| crystal | case | functional | remark | result |
|---|---|---|---|---|
| gaseous AlMe(OAc) | name: (acetato)(methyl)aluminium | ωB97M-V without VV10//ωB97X-D3(BJ) | - | μ 2.31 D |
| an isolated pair of neutral Li and Ru atoms | lowest electronic state found, positive if the Ru end is positive | scalar-relativistic r²SCAN | - | dipole moment μ at an interatomic distance of 0.1 Å 0.91 D; dipole moment μ at an interatomic distance of 0.125 Å 0.93 D; dipole moment μ at an interatomic distance of 0.15 Å 0.93 D; dipole moment μ at an interatomic distance of 0.2 Å 0.95 D; dipole moment μ at an interatomic distance of 0.25 Å 1.04 D; dipole moment μ at an interatomic distance of 0.3 Å 1.16 D |
| gaseous Al(C7H11N2)(Me)2 (C7H11N2 has SMILES CN(C)Cc1ccc[n-]1) | from the crystal with space group P21/c, 4 formula units per primitive cell | rev-vdW-DF2 | - | dipole moment μ 4.61 D; mean Al–N bond distance 1.984 Å; mean Al–C bond distance 1.971 Å |
| gaseous Mg(SiH3)Cl | - | PBE0-D3(BJ) | - | electric dipole moment 1.54 D; E_HOMO -7.52 eV; computed H-L gap 6.21 eV; ZPE 66.0 kJ mol⁻¹; standard-state entropy at 298 K 308 J/(mol K); harmonic wavenumber of the strongest infrared band 840 cm⁻¹ |
| gaseous Al(OAc)3 | - | PBE0-D3(BJ) | - | electric dipole moment 0.17 D; E_HOMO -8.86 eV; computed H-L gap 8.64 eV; ZPE 414.0 kJ mol⁻¹; standard-state entropy at 298 K 512 J/(mol K); harmonic wavenumber of the strongest infrared band 1554 cm⁻¹ |
| gaseous Si(CH2tBu)Cl3 | - | PBE0-D3(BJ) | - | electric dipole moment 2.41 D; E_HOMO -8.70 eV; computed H-L gap 8.30 eV; ZPE 409.1 kJ mol⁻¹; standard-state entropy at 298 K 459 J/(mol K); harmonic wavenumber of the strongest infrared band 587 cm⁻¹ |
| gaseous V(NtBu)(OiPr)3 | - | PBE0-D3(BJ) | - | electric dipole moment 3.12 D; E_HOMO -7.32 eV; computed H-L gap 6.42 eV; ZPE 1108.7 kJ mol⁻¹; standard-state entropy at 298 K 684 J/(mol K); harmonic wavenumber of the strongest infrared band 1031 cm⁻¹ |
| isolated neutral Zn–Hg atom pair | most stable electronic state found, plus sign indicates excess positive charge on the Hg side | scalar-relativistic r²SCAN | - | dipole moment μ at an interatomic distance of 0.35 Å 0.42 D; dipole moment μ at an interatomic distance of 0.4 Å -1.44 D; dipole moment μ at an interatomic distance of 0.45 Å -3.12 D; dipole moment μ at an interatomic distance of 0.5 Å -4.10 D; dipole moment μ at an interatomic distance of 0.6 Å -2.96 D; dipole moment μ at an interatomic distance of 0.7 Å -1.93 D |
| gaseous Te(OH)(OMe) | name: hydroxo(methoxo)tellurium | ωB97M-V without VV10//ωB97X-D3(BJ) | - | μ 0.39 D |
| an isolated pair of neutral Re and Pb atoms | lowest electronic state found, positive if the Pb end is positive | scalar-relativistic r²SCAN | - | dipole moment μ at an interatomic distance of 0.45 Å -0.84 D; dipole moment μ at an interatomic distance of 0.5 Å 0.14 D; dipole moment μ at an interatomic distance of 0.6 Å -1.66 D; dipole moment μ at an interatomic distance of 0.7 Å -1.40 D; dipole moment μ at an interatomic distance of 0.8 Å -1.10 D; dipole moment μ at an interatomic distance of 0.9 Å -1.28 D |
| isolated neutral Ge–Ta atom pair | most stable electronic state found, plus sign indicates excess positive charge on the Ta side | scalar-relativistic r²SCAN | - | dipole moment μ at an interatomic distance of 0.8 Å 4.51 D; dipole moment μ at an interatomic distance of 0.9 Å 4.29 D; dipole moment μ at an interatomic distance of 1 Å 1.82 D; dipole moment μ at an interatomic distance of 1.1 Å 2.00 D; dipole moment μ at an interatomic distance of 1.2 Å 2.12 D; dipole moment μ at an interatomic distance of 1.3 Å 2.11 D |
| gaseous Zn(CH3)Cl | - | ωB97X-D3(BJ) | - | dipole moment μ 2.49 D |
| gaseous Ta(OH)2 | - | PBE0-D3(BJ) | a ground state's spin is unsure | electric dipole moment 1.31 D; E_HOMO -5.10 eV; computed H-L gap 3.32 eV; ZPE 67.2 kJ mol⁻¹; standard-state entropy at 298 K 300 J/(mol K); harmonic wavenumber of the strongest infrared band 4015 cm⁻¹ |
| gaseous Rh(CH2CHCHCH2)Cp | - | PBE0-D3(BJ) | - | dipole moment μ 0.81 D; E_HOMO -5.64 eV; computed H-L gap 5.32 eV; zero-point energy 454.5 kJ mol⁻¹; Sm° (T = 298 K) 388 J/(mol K) |
| gaseous Si(NMe2)3(hfac) | hfac: hexafluoroacetylacetonato | PBE0-D3(BJ) | - | electric dipole moment 2.90 D; E_HOMO -6.47 eV; computed H-L gap 3.92 eV; ZPE 834.2 kJ mol⁻¹; standard-state entropy at 298 K 736 J/(mol K); harmonic wavenumber of the strongest infrared band 1242 cm⁻¹ |
| isolated neutral K–Mn atom pair | most stable electronic state found, plus sign indicates excess positive charge on the Mn side | scalar-relativistic r²SCAN | - | dipole moment μ at an interatomic distance of 1.8 Å -5.21 D; dipole moment μ at an interatomic distance of 2 Å -5.33 D; dipole moment μ at an interatomic distance of 2.2 Å -5.46 D; dipole moment μ at an interatomic distance of 2.4 Å -5.59 D; dipole moment μ at an interatomic distance of 2.6 Å -5.74 D; dipole moment μ at an interatomic distance of 2.8 Å -5.91 D |
| gaseous W(NHSi(NH2)3)Cl4 | - | ωB97X-D3(BJ) | - | dipole moment μ 8.13 D |
| gaseous cyclo[C(CH(CH3)2)CH2CH2C(CH3)CHCH] | - | PBE0-D3(BJ) | - | dipole moment μ 0.68 D; E_HOMO -5.70 eV; computed H-L gap 5.22 eV; zero-point energy 617.3 kJ mol⁻¹; Sm° (T = 298 K) 418 J/(mol K) |
| gaseous C3H6 | name: propene | ωB97M-V without VV10//ωB97X-D3(BJ) | - | μ 0.40 D; static isotropic electronic polarizability α_iso 6.02 Å³ |
| gaseous TaI4 | - | PBE0-D3(BJ) | - | dipole moment μ 0.00 D; E_HOMO -5.51 eV; computed H-L gap 2.07 eV; zero-point energy 6.4 kJ mol⁻¹; Sm° (T = 298 K) 441 J/(mol K) |
| isolated neutral Sr–Pb atom pair | most stable electronic state found, plus sign indicates excess positive charge on the Pb side | scalar-relativistic r²SCAN | - | dipole moment μ at an interatomic distance of 0.35 Å -3.76 D; dipole moment μ at an interatomic distance of 0.4 Å -3.83 D; dipole moment μ at an interatomic distance of 0.45 Å -0.70 D; dipole moment μ at an interatomic distance of 0.5 Å -1.62 D; dipole moment μ at an interatomic distance of 0.6 Å -4.09 D; dipole moment μ at an interatomic distance of 0.7 Å -6.03 D |
| gaseous ZnF(OH) | - | PBE0-D3(BJ) | - | electric dipole moment 1.91 D; E_HOMO -8.88 eV; computed H-L gap 7.34 eV; ZPE 38.8 kJ mol⁻¹; standard-state entropy at 298 K 276 J/(mol K); harmonic wavenumber of the strongest infrared band 778 cm⁻¹ |
| gaseous FeH2(CO)4 | name: tetracarbonyldihydridoiron | ωB97M-V without VV10//ωB97X-D3(BJ) | - | μ 0.75 D |
| gaseous W(iPr-amd)(C5Me5)(CO)2 | from the crystal with space group P212121, 4 formula units per primitive cell | rev-vdW-DF2 | - | dipole moment μ 6.17 D; mean W–C bond distance 2.249 Å; mean W–N bond distance 2.179 Å |
| gaseous Hf(C13H14Si)(NMe2)2 (C13H14Si has SMILES c1c[cH-]c([Si]2(c3cc[cH-]c3)CCC2)c1) | from the crystal with space group P-1, 2 formula units per primitive cell, hypothetical packing copied from the Zr analogue | rev-vdW-DF2 | - | dipole moment μ 0.13 D; mean Hf–N bond distance 2.075 Å; mean Hf–C bond distance 2.556 Å |
| isolated neutral P–Ag atom pair | most stable electronic state found, plus sign indicates excess positive charge on the Ag side | scalar-relativistic r²SCAN | - | dipole moment μ at an interatomic distance of 0.6 Å 1.03 D; dipole moment μ at an interatomic distance of 0.7 Å 2.34 D; dipole moment μ at an interatomic distance of 0.8 Å 0.87 D; dipole moment μ at an interatomic distance of 0.9 Å 0.76 D; dipole moment μ at an interatomic distance of 1 Å 0.90 D; dipole moment μ at an interatomic distance of 1.1 Å -0.29 D |
| isolated neutral B–Cd atom pair | most stable electronic state found, plus sign indicates excess positive charge on the Cd side | scalar-relativistic r²SCAN | - | dipole moment μ at an interatomic distance of 1.5 Å 1.89 D; dipole moment μ at an interatomic distance of 1.6 Å 2.14 D; dipole moment μ at an interatomic distance of 1.8 Å 1.52 D; dipole moment μ at an interatomic distance of 2 Å 1.62 D; dipole moment μ at an interatomic distance of 2.2 Å 1.72 D |
| isolated neutral Se–Zr atom pair | most stable electronic state found, plus sign indicates excess positive charge on the Zr side | scalar-relativistic r²SCAN | - | dipole moment μ at an interatomic distance of 0.3 Å -2.02 D; dipole moment μ at an interatomic distance of 0.35 Å -0.18 D; dipole moment μ at an interatomic distance of 0.4 Å 1.08 D; dipole moment μ at an interatomic distance of 0.45 Å 0.60 D; dipole moment μ at an interatomic distance of 0.5 Å 3.01 D; dipole moment μ at an interatomic distance of 0.6 Å 2.29 D |
| gaseous CF3C≡CH | name: 3,3,3-trifluoropropyne | ωB97M-V without VV10//ωB97X-D3(BJ) | - | μ 2.34 D; static isotropic electronic polarizability α_iso 5.64 Å³ |
| gaseous [Y(iBu)3]2 | - | PBE0-D3(BJ) | - | electric dipole moment 0.41 D; E_HOMO -5.60 eV; computed H-L gap 5.22 eV; ZPE 1883.2 kJ mol⁻¹; standard-state entropy at 298 K 983 J/(mol K); harmonic wavenumber of the strongest infrared band 2674 cm⁻¹ |
| gaseous TiCl4 | from the crystal with space group P21/c, 4 formula units per primitive cell | rev-vdW-DF2 | - | dipole moment μ 0.00 D; lowest harmonic frequency ω_min 110 cm⁻¹; mean Ti–Cl bond distance 2.179 Å |
| gaseous Zn(C14H28N3OS)2 (C14H28N3OS has SMILES CC(C)N(C(=O)N=C([S-])N(C(C)C)C(C)C)C(C)C) | from the crystal with space group P21, 2 formula units per primitive cell | rev-vdW-DF2 | - | dipole moment μ 3.37 D; lowest harmonic frequency ω_min 11 cm⁻¹; mean Zn–O bond distance 2.002 Å; mean Zn–S bond distance 2.274 Å |